Simulation summary

Calculations on substitutional Pt on the Cu site (Pt_Cu) in chalcopyrite CuAlS2 (#122) (site fraction 1/8) with PBEsol yield a total spin magnetic moment of the cell of 1 μB and a largest local magnetic moment (spin contribution) of 0.385 μB.
Calculations on orthorhombic Sr3Cu2Ge3(010) (#63) (11.4 Å thick film) with WC yield a WF of 3.1 eV.
With LDA, we obtain for tetragonal CeMo2CSi2 (#123) a D(E) averaged from about 0.4 eV below to about 0.4 eV above E_F of 1.380 states/eV per atom.
Calculations on the (11-20) surface of Sc2PBi (R3m) (7.4 Å film) with HSE06 yield a D(E) averaged from about 0.2 eV below to about 0.2 eV above E_F of 0.394 states/eV per atom.
With r2SCAN, we obtain for orthorhombic VSnS3Se (#46) a heat of formation of -0.7 eV atom⁻¹.
With PBEsol, we obtain for a neutral Tl antisite on the Co site (Tl_Co) in hexagonal TlCoCl3 (#194) (vs. pure elements, 30 atoms/cell) a ΔE_f of 0.5 eV.
Calculations on a neutral Ti antisite on the Cr site (Ti_Cr) in rhombohedral Ti2Cr2C3N (#166) (supercell of 32 atoms) with PBEsol yield a D(E) averaged from about 0.4 eV below to about 0.4 eV above E_F of 0.486 states/eV per atom.
With r2SCAN, we obtain for substitutional As on the Si site (As_Si) (site 2 of 2) in tetragonal CaSi3 (#139) (site fraction 1/48) a D(E) averaged from about 0.4 eV below to about 0.4 eV above E_F of 0.308 states/eV per atom.
With r2SCAN+rVV10, we obtain for P substituting for Te (site 1 of 6) in TiMo3Se2Te6 (P3m1) (1 in 18) a substitution energy E_sub of 0.5 eV.
Calculations on tetragonal ZrGeO4 (#141) with HSE06 (remark: doubtful: two programs disagree under PBEsol) yield an average distance between Ge and its 4 nearest neighbours of 1.738 Å.
With r2SCAN, we obtain for Pb substituting for Ag in Sc2IrAg (P4/mmm) (1 in 8) a substitution energy E_sub of 0.2 eV.
With HLE17, we obtain for tetragonal HfCu2Si2 (#139) a D(E) averaged from about 0.2 eV below to about 0.2 eV above E_F of 0.284 states/eV per atom.